First-principles data

| Compound | Space group | System | Theory | Remark | Result |
|---|---|---|---|---|---|
| Mg2Ni2Al | Immm | shear strain of +2.25% between the [001] and [100] directions | DFT (r2SCAN) | - | density of states within about 0.2 eV of the Fermi level 0.421 states/eV per atom; energy relative to the unstrained cell 1.217 meV/atom; shear stress 1.126 GPa |
| Pt3Ni4Sn | C2/m | - | r2SCAN+rVV10 | - | density of states within about 0.2 eV of the Fermi level 1.208 states/eV per atom |
| HfPd8 | I4/mmm | - | r2SCAN-L | - | density of states within about 0.2 eV of the Fermi level 0.909 states/eV per atom |
| Ti4VIn3 | I4/mmm | +1% uniaxial strain along [100] | DFT (r2SCAN) | - | density of states within about 0.2 eV of the Fermi level 0.575 states/eV per atom; energy relative to the unstrained cell 0.578 meV/atom; uniaxial stress, positive in tension 0.987 GPa |
| Sn4SSe2Te | P4/mmm | using the Ge4SSe2Te cell parameters | DFT (r2SCAN) | doubtful | density of states within about 0.2 eV of the Fermi level 0.106 states/eV per atom |
| Co2AgSi4 | R-3m | - | DFT (r2SCAN) | - | density of states within about 0.2 eV of the Fermi level 0.367 states/eV per atom; shear modulus (Hill average) 45.89 GPa; Young's modulus (Hill average) 123.1 GPa; elastic constant C11 231.9 GPa; elastic constant C12 98.38 GPa; elastic constant C13 52.77 GPa |
| rock-salt SnAs | Fm-3m | - | DFT-PBEsol | - | density of states within about 0.2 eV of the Fermi level 0.313 states/eV per atom; mean Fermi velocity 15.09 10⁵ m/s |
| PtLi7 | Fm-3m | using the PtAg7 cell parameters | rMS-RPBEl | - | density of states within about 0.2 eV of the Fermi level 0.368 states/eV per atom |
| VCrMnGe | F-43m | - | r2SCAN-L | doubtful | density of states within about 0.2 eV of the Fermi level 0.646 states/eV per atom; mean Fermi velocity 2.178 10⁵ m/s; spin polarisation near the Fermi level -94.80 %; largest spin moment on one atom 1.572 μB |
| Gd3Pt2AuIn3 | P-62m | - | v2-sregTM | - | density of states within about 0.2 eV of the Fermi level 0.564 states/eV per atom; spin polarisation near the Fermi level -14.08 %; largest spin moment on one atom 6.841 μB |
| MgMnAu2 | Fm-3m | - | hybrid DFT (HSE06) | - | density of states within about 0.2 eV of the Fermi level 0.280 states/eV per atom; spin polarisation near the Fermi level -22.04 %; largest spin moment on one atom 4.342 μB |
| La4GeAsTe2 | P2/m | under biaxial strain of +1% in the (010) plane, other dimensions fixed | hybrid DFT (HSE06) | - | density of states within about 0.2 eV of the Fermi level 0.290 states/eV per atom; energy relative to the unstrained cell 2.856 meV/atom; mean in-plane stress, positive in tension 1.369 GPa |
| BaCaTaNbO6 | F-43m | +3% uniaxial strain along [001] | r2SCAN+SOC | - | density of states within about 0.2 eV of the Fermi level 0.270 states/eV per atom; energy relative to the unstrained cell 10.63 meV/atom; uniaxial stress, positive in tension 8.306 GPa |
| NbCoSn | P-62m | - | DFT (r2SCAN) | doubtful: the average over energy may be far from the value at the Fermi level itself, and can even change the other way | density of states within about 0.2 eV of the Fermi level 0.719 states/eV per atom |
| La2InO2 | I4/mmm | on the lattice of La2BiO2 | DFT (r2SCAN) | - | density of states within about 0.2 eV of the Fermi level 0.979 states/eV per atom |
| Co4RhAl5 | P4/mmm | - | LAK | doubtful | density of states within about 0.2 eV of the Fermi level 0.391 states/eV per atom |
| Ta | Cccm | - | rMS-RPBEl | - | density of states within about 0.2 eV of the Fermi level 0.823 states/eV per atom |
| HfZrI4Cl2 | C2 | -2% isotropic strain within the (001) plane | DFT (r2SCAN) | doubtful | density of states within about 0.2 eV of the Fermi level 0.331 states/eV per atom |
| HgPbZn2Te4 | C2/m | - | DFT (r2SCAN) | - | density of states within about 0.2 eV of the Fermi level 0.305 states/eV per atom |
| Mo2RhNi | Pmmn | +2.25% isotropic strain within the (001) plane | DFT (r2SCAN) | - | density of states within about 0.2 eV of the Fermi level 0.672 states/eV per atom; energy relative to the unstrained cell 19.17 meV/atom; mean in-plane stress, positive in tension 9.745 GPa |
| MnRhCoGe | F-43m | under uniaxial strain of -2% in the [111] direction | AM05 | - | density of states within about 0.2 eV of the Fermi level 0.315 states/eV per atom; mean Fermi velocity 5.302 10⁵ m/s; spin polarisation near the Fermi level 66.58 %; largest spin moment on one atom 3.237 μB |
| Pd8TeSe | C2 | +2% isotropic strain within the (001) plane | DFT (LDA) | - | density of states within about 0.2 eV of the Fermi level 0.679 states/eV per atom |
| W2MoCo3 | Pmm2 | at a pressure of 1.5 GPa | DFT-PBEsol | - | density of states within about 0.2 eV of the Fermi level 1.123 states/eV per atom |
| Ir7In | Fm-3m | on the lattice of Pt7In | N12-SX | doubtful | density of states within about 0.2 eV of the Fermi level 0.715 states/eV per atom |
| Ba2Sr2Zn | I4/mmm | under uniaxial strain of +1.5% in the [100] direction | AM05 | - | density of states within about 0.2 eV of the Fermi level 0.954 states/eV per atom; energy relative to the unstrained cell 0.386 meV/atom; uniaxial stress, positive in tension 0.317 GPa |
| InGaNSb | Pmmm | - | hybrid DFT (HSE06) | - | density of states within about 0.2 eV of the Fermi level 0.392 states/eV per atom; mean Fermi velocity 9.393 10⁵ m/s |
| PbSnZnSe3 | I4mm | at 3 GPa | DFT (r2SCAN) | doubtful: the average over energy may be far from the value at the Fermi level itself, and can even change the other way | density of states within about 0.2 eV of the Fermi level 0.097 states/eV per atom |
| Ba4Pt2AuZn | P-6m2 | +2.4% isotropic strain within the (11-20) plane | sX-LDA | - | density of states within about 0.2 eV of the Fermi level 0.653 states/eV per atom |
| Rh5GaAs | P4/mmm | - | hybrid DFT (HSE06) | - | density of states within about 0.2 eV of the Fermi level 0.415 states/eV per atom |
| GeSSe | P2 | - | DFT (LDA) | - | density of states within about 0.2 eV of the Fermi level 0.141 states/eV per atom; mean Fermi velocity 3.881 10⁵ m/s; shear modulus (Hill average) 16.28 GPa; Young's modulus (Hill average) 42.39 GPa; Poisson's ratio (Hill average) 0.302 |
| 6R-TaS2 | - | -3% isotropic strain within the (0001) plane | DFT (LDA) | - | density of states within about 0.2 eV of the Fermi level 0.540 states/eV per atom |
| CuZrP2 | P4/nmm | at a pressure of 6 GPa | MN12-SX | - | density of states within about 0.2 eV of the Fermi level 0.257 states/eV per atom |